## WTaS₄, 2D form
DFT-r2SCAN results
density of states within about 0.4 eV of the Fermi level: 0.380 states/eV per atom

## NiPdGe (P4/nmm), neutral palladium vacancy, 24-atom supercell
DFT-PBEsol results
density of states within about 0.4 eV of the Fermi level: 0.247 states/eV per atom

## orthorhombic platinum silicide (Pnma), (0 1 0)-oriented surface, thickness t = 3.6 Å
r2SCAN+rVV10 results
density of states within about 0.4 eV of the Fermi level: 0.534 states/eV per atom

## Cu₄ZnCa (Cmmm)
vdW-DF-cx results
density of states within about 0.4 eV of the Fermi level: 0.410 states/eV per atom

## AlCu (R-3m)
DFT (LDA) results
density of states within about 0.4 eV of the Fermi level: 0.310 states/eV per atom

## CuSi2P3 (P3m1), As substituting for P (next to 4 Si), 1 in 12
DFT-PBEsol results
density of states within about 0.4 eV of the Fermi level: 0.363 states/eV per atom

## Hf2ZrTi3N6 (P2/m)
PW91 results
density of states within about 0.4 eV of the Fermi level: 0.426 states/eV per atom

## copper germanide (P6̄m2), neutral oxygen interstitial defect, 36-atom supercell
DFT-PBEsol results
density of states within about 0.4 eV of the Fermi level: 0.275 states/eV per atom

## murdochite-type MnNi₆O₈, substitutional nitrogen on the oxygen site (6-fold site), dopant: N, 6.25%
DFT-PBE results
remark: not the ground state
density of states within about 0.4 eV of the Fermi level: 0.598 states/eV per atom
spin polarisation near the Fermi level: -20.74 %
net spin moment of the cell: 21.6 μB
largest spin moment on one atom: 2.688 μB

## NbTaTiC₃ (P3m1), substitutional phosphorus on the carbon site (next to 3 Ta and 3 Ti), dopant: P, 3.7%
DFT-PBE results
density of states within about 0.4 eV of the Fermi level: 0.313 states/eV per atom

## Hf2Ti3N5 (I4/mmm), C substituting for N (next to 1 Hf and 5 Ti), 1 in 25
DFT-PBEsol results
density of states within about 0.4 eV of the Fermi level: 0.377 states/eV per atom

## In4BAs2Sb3 (Cm)
DFT-r2SCAN results
density of states within about 0.4 eV of the Fermi level: 0.075 states/eV per atom

## dihafnium sulfide (P6₃/mmc), neutral sulfur vacancy, 24-atom supercell
WC results
density of states within about 0.4 eV of the Fermi level: 0.484 states/eV per atom

## tetrapalladium sulfide (P4̄2₁c), substitutional phosphorus on the sulfur site, substitution level 1/8
r2SCAN+SOC results
density of states within about 0.4 eV of the Fermi level: 0.548 states/eV per atom

## Ta₂NbTi₂C₅ (Cm), neutral titanium antisite on the tantalum site (site 1 of 2), 30-atom supercell
DFT-PBE results
density of states within about 0.4 eV of the Fermi level: 0.309 states/eV per atom

## NbSSe (P3̄m1)
GFN1-xTB (tight binding) results
density of states within about 0.4 eV of the Fermi level: 1.022 states/eV per atom

## L12 ZnPt₃
DFT-PBEsol results
density of states within about 0.4 eV of the Fermi level: 0.753 states/eV per atom

## L12 Cu₃Al (Pm3̄m)
DFT-PBE results
remark: doubtful
density of states within about 0.4 eV of the Fermi level: 0.304 states/eV per atom

## Pt2SSe3 (P3m1), Sb substituting for S, 1 in 4
DFT (LDA) results
density of states within about 0.4 eV of the Fermi level: 0.262 states/eV per atom

## Al₃Rh₂Ir (C2/m), substitutional tin on the aluminum site (next to 2 Ir and 6 Rh), substitution level 1/12
DFT (LDA) results
density of states within about 0.4 eV of the Fermi level: 0.365 states/eV per atom

## MoWN₂ (Pmm2), neutral tungsten vacancy, 32-atom supercell
DFT-PBE results
density of states within about 0.4 eV of the Fermi level: 0.462 states/eV per atom

## Ni₄CoTi₃Si₄ (Pm), neutral nickel vacancy (site 4 of 4), 24-atom supercell
DFT (LDA) results
density of states within about 0.4 eV of the Fermi level: 0.782 states/eV per atom

## MnP-type palladium monosilicide
DFT-PBEsol results
density of states within about 0.4 eV of the Fermi level: 0.272 states/eV per atom

## CdZnO2 (P4/mmm)
DFT-PBEsol results
remark: doubtful
density of states within about 0.4 eV of the Fermi level: 0.044 states/eV per atom

## AlMgB₄ (Immm)
DFT-PBEsol results
density of states within about 0.4 eV of the Fermi level: 0.141 states/eV per atom

## FeB-type titanium monosilicide, neutral oxygen interstitial defect, 32-atom supercell
DFT-r2SCAN results
density of states within about 0.4 eV of the Fermi level: 0.426 states/eV per atom

## rutile molybdenum dioxide
revPBE results
density of states within about 0.4 eV of the Fermi level: 0.388 states/eV per atom
spin polarisation near the Fermi level: 57.27 %
largest spin moment on one atom: 1.780 μB

## Cd₄YSbS₃O (Pmmm)
DFT-PBE results
density of states within about 0.4 eV of the Fermi level: 0.152 states/eV per atom

## Mo₂W₅Ta (Pm)
DFT-PBEsol results
density of states within about 0.4 eV of the Fermi level: 0.458 states/eV per atom

## Ti₅W₂HfC₈ (C2/m), neutral tungsten vacancy, 32-atom supercell
DFT-r2SCAN results
density of states within about 0.4 eV of the Fermi level: 0.220 states/eV per atom

## Ag3Sb (Pmm2), Cd substituting for Ag (site 3 of 3), 1 in 24
LAK results
density of states within about 0.4 eV of the Fermi level: 0.262 states/eV per atom

## NiPd (R3̄m)
DFT (LDA) results
density of states within about 0.4 eV of the Fermi level: 1.511 states/eV per atom
spin polarisation near the Fermi level: -52.72 %
largest spin moment on one atom: 0.759 μB